{"formula": "AsTeS2", "sg": "P1, #1", "xc": "vdW-DF3-opt2", "magnetization M [μB/atom]": 0.00}
{"formula": "C2F6", "sg": "C2/m, #12", "case": "F(i) defect", "xc": "r2SCAN+rVV10, against HSE06's band edges", "acceptor level above the VBM [eV]": 5.48, "ionisation energy of the defect's deepest level with respect to the closer band edge [eV]": 5.48}